{"formula": "Lu2ZrSb2", "sg": "Pnma", "xc": "r2SCAN+rVV10", "maximum directional plasma frequency ωp,max [eV]": 2.78, "intermediate plasma frequency ωp normalized to the smallest ωp": 1.0}
{"formula": "hexagonal La3TiSb5", "sg": "P6_3/mcm", "xc": "r2SCAN+rVV10", "maximum directional plasma frequency ωp,max [eV]": 4.53, "difference between the maximum and minimum plasma frequencies [eV]": 2.57}
{"formula": "Ni2SbTe2", "sg": "R-3m", "xc": "r2SCAN+rVV10", "maximum directional plasma frequency ωp,max [eV]": 6.35, "mean in-plane plasma energy ħω_p [eV]": 6.35}
{"formula": "rhombohedral Nb4C2PCl2", "sg": "R3m", "xc": "r2SCAN+rVV10", "maximum directional plasma frequency ωp,max [eV]": 4.90, "difference between the maximum and minimum plasma frequencies [eV]": 4.18}
{"formula": "tetragonal Sr7Tl6I2", "sg": "I4/mmm", "xc": "r2SCAN+rVV10", "maximum directional plasma frequency ωp,max [eV]": 4.94, "difference between the maximum and minimum plasma frequencies [eV]": 4.26}
{"formula": "tetragonal CoCuAl6Te2", "sg": "P4mm", "xc": "r2SCAN+rVV10", "maximum directional plasma frequency ωp,max [eV]": 3.94, "difference between the maximum and minimum plasma frequencies [eV]": 2.79}
{"formula": "rhombohedral InTa2S4", "sg": "R-3m", "xc": "r2SCAN+rVV10", "maximum directional plasma frequency ωp,max [eV]": 4.11, "difference between the maximum and minimum plasma frequencies [eV]": 3.26}
{"formula": "tetragonal RbIn8", "sg": "I4/mmm", "xc": "r2SCAN+rVV10", "maximum directional plasma frequency ωp,max [eV]": 5.45, "difference between the maximum and minimum plasma frequencies [eV]": 1.30}
{"formula": "orthorhombic KPdH2", "sg": "Cmcm", "xc": "r2SCAN+rVV10", "maximum directional plasma frequency ωp,max [eV]": 4.73, "difference between the maximum and minimum plasma frequencies [eV]": 4.02}
{"formula": "TiO", "sg": "P-62m", "xc": "r2SCAN+rVV10", "maximum directional plasma frequency ωp,max [eV]": 1.97, "difference between the maximum and minimum plasma frequencies [eV]": 0.06}
{"formula": "tetragonal Re2Cu8Al5", "sg": "I4/mmm", "xc": "r2SCAN+rVV10", "maximum directional plasma frequency ωp,max [eV]": 6.53, "difference between the maximum and minimum plasma frequencies [eV]": 4.58}
{"formula": "orthorhombic Hf3InH2", "sg": "Ama2", "xc": "r2SCAN+rVV10", "maximum directional plasma frequency ωp,max [eV]": 3.83, "difference between the maximum and minimum plasma frequencies [eV]": 0.56}
{"formula": "PrPt4B", "sg": "P6/mmm", "xc": "r2SCAN+rVV10", "maximum directional plasma frequency ωp,max [eV]": 5.68, "difference between the maximum and minimum plasma frequencies [eV]": 3.01}
{"formula": "MoPb12S2", "sg": "R3m", "xc": "r2SCAN+rVV10", "maximum directional plasma frequency ωp,max [eV]": 8.26, "difference between the maximum and minimum plasma frequencies [eV]": 6.67}
{"formula": "tetragonal SrAu2Ga5", "sg": "P4mm", "xc": "r2SCAN+rVV10", "maximum directional plasma frequency ωp,max [eV]": 6.32, "difference between the maximum and minimum plasma frequencies [eV]": 2.51}
{"formula": "orthorhombic LuIrGe", "sg": "Pnma", "xc": "r2SCAN+rVV10", "maximum directional plasma frequency ωp,max [eV]": 2.67, "difference between the maximum and minimum plasma frequencies [eV]": 0.67}